Calculated properties

When ScIr6SnB (space group F-43m) is calculated with r2SCAN meta-GGA, the bulk elastic modulus is 273 GPa.
When rhombohedral LaCuO3 is calculated with r²SCAN+U, the elastic shear modulus is 71 GPa and the Young's modulus is 187 GPa.
We ran r2SCAN meta-GGA on AlNbO3 (space group Pmn21) and found that its cell volume per atom is 10.5 Å³/atom.
We ran r²SCAN+DMFT at 600 K on Ti2V3N5 (space group C2/m) (double counting: following, bands: r2scan, kelvin: 600) and found that its DMFT magnetic-ion character of the band-edge states (lesser of the two edge values, 0 if there is no gap or a broad band defines it) is 0.00 %.
When NiHfTe4 (space group P63/mmc) is calculated with r²SCAN+rVV10, the cell volume per atom is 27.3 Å³/atom.
When Bi2ZnZrO6 (space group Pc) is calculated with r²SCAN+rVV10, the heat of formation is -2.10 eV per atom.
When TlBiO4 (space group I41md) is calculated with r2SCAN meta-GGA, the cell volume per atom is 14.2 Å³/atom.
We ran r2SCAN meta-GGA on NbO2F (niobium dioxide fluoride) (space group Im-3) and found that its heat of formation is -3.04 eV per atom.
When Cu3NiO5 (space group P-1) is calculated with r²SCAN+U, the highest magnetic moment on any atom is 1.56 μ_B and the E(lowest non-FM order) − E(FM) is -7 meV per magnetic atom.
We ran r²SCAN+rVV10 on GeSeS3 (space group P1) and found that its magnetization M is 0.00 μ_B/atom.
When Ba2CaSe (space group P4/nmm) is calculated with r2SCAN meta-GGA, the heat of formation is -1.11 eV per atom.
When AgCuSF6 (space group P1) is calculated with r²SCAN+rVV10, the computed VBM–CBM gap is 0.75 eV.
We ran DFT (PBEsol) on Fe3Zn3C (space group Pbcm) and found that its elastic shear modulus is 76 GPa and its Young's modulus is 198 GPa.
We ran r2SCAN meta-GGA on Hf2Cu7 (space group P3m1) (no spin) and found that its mass per unit volume is 10.86 g/cm³, its energy of cohesion is 4.56 eV per atom and its N(EF) is 0.459 per eV per atom.
When BaGeTeO6 (space group P312) is calculated with derived from AFQMC on cohesion (with the RPA's size correction), the correlation part of the cohesive energy is 2.27 eV per atom.
We ran r2SCAN meta-GGA on K2NaMnH6 (space group Fm-3m) and found that its heat of formation is -0.23 eV per atom.
When Pb3InSe3Br (space group Pm-3m) is calculated with r²SCAN+rVV10, the mass per unit volume is 7.48 g/cm³, the energy relative to competing phases is 155 meV per atom, the energy of cohesion is 3.24 eV per atom and the N(EF) is 0.31 per eV per atom.
When Mn12As3PTe6 (space group Cm) is calculated with HSE06 hybrid DFT, the computed VBM–CBM gap is 1.63 eV.
We ran r²SCAN+rVV10 on ZrWS5 (space group P4/n) and found that its cell volume per atom is 24.2 Å³/atom.
When Sb2O5 (diantimony pentoxide) (space group C2/c) is calculated with r²SCAN+rVV10, the magnetization M is 0.00 μ_B/atom.
Measurements on CoSO4 (Cmcm) find a Curie-Weiss temperature of -47 K (α). We ran r²SCAN+U fit to orders on CoSO4 (cobalt sulphate) (space group Cmcm) and found that its magnon band width W_mag (fit to spin configurations) is 6 meV, its Curie-Weiss temperature from energy mapping is -31 K, its spin-wave speed c from a spin model fitted to the energies of magnetic orderings is 2.9 km/s and its Néel temperature in the mean-field approximation from a fit to the energies of magnetic configurations is 24 K.
When TiVCoRuAs2 (space group P21/m) (double counting: fixed, bands: pbesol, kelvin: 600) is calculated with PBEsol+DMFT at 600 K with a fixed double counting, the DMFT magnetic-ion character of the band-edge states (lesser of the two edge values, 0 if there is no gap or a broad band defines it) is 0.00 %.
When Al6TaV3O16 (space group P1) is calculated with HSE06 hybrid DFT, the computed smallest direct gap is 3.28 eV, the mass per unit volume is 4.46 g/cm³ and the energy relative to competing phases is 23 meV per atom.
We ran r²SCAN+D4 on LiCdBi (space group F-43m) and found that its cell volume per atom is 26.5 Å³/atom.
When Li2Si2O5·10H2O (space group Aea2) is calculated with HSE06 hybrid DFT, the computed VBM–CBM gap is 7.07 eV.
When ErMnRu2B4 (space group P-6m2) is calculated with r2SCAN meta-GGA, the cell volume per atom is 11.4 Å³/atom.
When LiMnSe2 (space group Pnnm) is calculated with r2SCAN meta-GGA, the heat of formation is -1.03 eV per atom.
When Co6Ag3C (space group Fmmm) is calculated with r2SCAN meta-GGA, the cell volume per atom is 12.8 Å³/atom.
We ran r²SCAN+U+rVV10 on MnF3 (space group Pnma) and found that its computed VBM–CBM gap is 0.65 eV.
We ran DFT (PBEsol) on SrSn2Bi2As4 (space group P-3m1) and found that its elastic shear modulus is 30 GPa and its Young's modulus is 74 GPa.
We ran r2SCAN meta-GGA on Hf3V2O8 (space group P2/c) and found that its heat of formation is -3.26 eV per atom.
We ran r2SCAN meta-GGA on Ca5Nb3O12 (space group P21/c) and found that its computed VBM–CBM gap is 0.37 eV.